r2SCAN+rVV10 gives the etch step (*N)2(*NH)SiCl + HCl(g) → (*N)2SiCl2···*NH2 (HCl adding across the Si-N back bond (to *NH)) on β-Si₃N₄(0001) at surface densities of 6.0 Cl nm⁻² and 6.0 NH nm⁻² (1.50 nm² cell) a Si-Cl distance at the transition state (a bond that the reaction forms) of 2.62 Å, a N-H distance at the transition state (a bond that the reaction forms) of 1.05 Å and a chlorine–hydrogen separation in the transition state for the bond that breaks of 2.06 Å.
r2SCAN+rVV10 gives the etch step (*Ge)SiCl3 + *Ge-Cl → *Ge-*Ge + SiCl4(g) (SiCl4 leaving, with a neighbour's Cl; once the site has reacted with 2 Cl2; Ge in place of three of the site's Si neighbours) on mono-Cl-terminated Si(100)-(2×1) (one Cl bonded to each dimer atom) (1.18 nm² cell) (remark: includes the strain of a crowded layer) a r(Si-Cl) at the TS, bond formed of 2.28 Å, a germanium-chlorine distance in the transition-state geometry, for the bond that breaks of 2.37 Å, a silicon-germanium distance in the transition-state geometry, for the bond that breaks of 3.30 Å and a ν_imag of the transition state (lower bound) of 95 cm⁻¹.
r2SCAN+rVV10 gives the etch step (*Ge)(*GeH)(*Si)Si(OH) + HCl(g) → (*Ge)(*GeH)(*Si)SiCl + H2O(g) (HCl replacing OH) on Si₀.₅Ge₀.₅(100) surface with OH on the Si atom and H on the Ge atom of every dimer, on alternating sides of the dimer row (at the Si that starts bonded to O at 1.66, Si at 2.36, Ge at 2.40 and Ge at 2.47 Å, whose 1.66 Å bond breaks, 1.22 nm² cell) (remark: one random arrangement of the alloy) a Si-Cl distance at the transition state (a bond that the reaction forms) of 2.59 Å, a O-H distance at the transition state (a bond that the reaction forms) of 1.00 Å, a chlorine–hydrogen separation in the transition state for the bond that breaks of 2.03 Å and a silicon–oxygen separation in the transition state for the bond that breaks of 1.93 Å.